Computed values

formula & symmetry & case & functional & remark & ⁹¹Zr isotropic hyperfine coupling constant [MHz] \\
\hline
monoclinic zirconium oxide & P2$_1$/c, No. 14 & substitutional Al impurity at the Zr site, charge 0, spin 1/2, about C1 symmetry, nucleus: Zr with 7 O at 2.04 to 2.30 Å, 4.77 Å from the atom with the most spin & r2SCAN on HSE06 geometries & a lower, rearranged state exists; the isotropic part is numerically unsure by about 3 MHz; the isotropic part lacks core polarization; in a test radical the isotropic part was over 25% off the all-electron value & -0.11 \\